Compound	Theory	Remark	ΔH_298K of reaction [kJ/mol]	ΔS_rxn (298 K, 1 bar) [J/(mol K)]
gas-phase reaction RuCp2 → Ru(cyclo[CCHCHCHCH])Cp + H	PBE0-D3(BJ)	not checked against measurements	468.1	145